{"compound": "hexagonal Sr2PdZn2P3 (strontium palladium zinc phosphide)", "space_group": "P6_3/mmc, no. 194", "method": "DFT (r2SCAN)", "enthalpy of formation [eV/atom]": -0.94}
{"compound": "monoclinic La6Co3Bi intermetallic", "space_group": "P2_1/m, no. 11", "method": "DFT (r2SCAN)", "dNN(La–Co) [Å]": 2.57, "dNN(La–Bi) [Å]": 3.36}
{"compound": "Sc3Pd2Au2", "space_group": "C2/m", "method": "DFT (r2SCAN)", "average volume of scandium atoms by Bader partitioning [Å3]": 10.9, "average volume of palladium atoms by Bader partitioning [Å3]": 21.7, "average volume of gold atoms by Bader partitioning [Å3]": 25.2}
{"compound": "Er(OH)2Cl", "space_group": "P21/m", "method": "r2SCAN+rVV10", "Pugh's ratio B/G": 1.84, "P-wave velocity VP [km s⁻¹]": 4.36, "transverse acoustic velocity [km s⁻¹]": 2.45, "average elastic wave velocity vm [km s⁻¹]": 2.73, "Debye characteristic temperature [K]": 361, "minimum lattice contribution to the thermal conductivity [W/m-K]": 1.0}
{"compound": "CrRh5Pd2", "space_group": "I4/mmm", "method": "DFT (r2SCAN)", "enthalpy of formation [eV/atom]": -0.05}
{"compound": "rhombohedral Sc3Cu8Zn intermetallic", "space_group": "R3m, no. 160", "method": "DFT (r2SCAN)", "ε2^inter(0.5 eV)": 105, "ε2^inter(0.75 eV)": 66, "ε2^inter(1 eV)": 38, "ε2^inter(1.25 eV)": 26, "ε2^inter(1.5 eV)": 18, "ε2^inter(2 eV)": 19}
{"compound": "tetragonal Hf4CoPd intermetallic", "space_group": "P4/mcc, no. 124", "method": "DFT (r2SCAN)", "maximum local spin magnetic moment μ_spin within a sphere [μ_B]": 0.32}
{"compound": "orthorhombic NiAl2O4 (nickel(II) aluminate)", "space_group": "Imma, no. 74", "method": "GW (G0W0 from r2SCAN)", "quasiparticle residue at the top of the valence band": 0.72, "renormalisation factor Z at the conduction-band minimum": 0.70}
{"compound": "RbGeH", "space_group": "P21/m", "method": "r2SCAN+rVV10", "in-plane me* [mₑ]": 0.16, "conduction-band density-of-states effective mass [mₑ]": 0.48, "conduction-band effective DOS at 300 K [cm^-3]": 8.4e+18, "energy separation to the next conduction band [eV]": 1.16, "effective hole mass [mₑ]": 1.3, "effective hole mass in the layer plane [mₑ]": 1.5}
{"compound": "orthorhombic Rb2Au2ZrSe4 (rubidium gold zirconium selenide)", "space_group": "C222, no. 21", "method": "r2SCAN+rVV10", "dNN(Zr–Se) [Å]": 2.56, "dNN(Au–Se) [Å]": 2.64, "dNN(Rb–Se) [Å]": 3.56}
{"compound": "trigonal Cu2FeIrO4 (copper iron iridium oxide)", "space_group": "P-3m1, no. 164", "method": "r2SCAN+U", "net magnetization [μ_B/atom]": 0.00}
{"compound": "monoclinic Ag3TeSe2", "space_group": "P2_1/m, no. 11", "method": "r2SCAN+rVV10", "Ag 4d PDOS at EF (states/eV/Ag atom)": 0.15, "Te 5s PDOS at EF (states/eV/Te atom)": 0.012, "Te 5p PDOS at EF (states/eV/Te atom)": 0.53, "Se 4p PDOS at EF (states/eV/Se atom)": 0.53}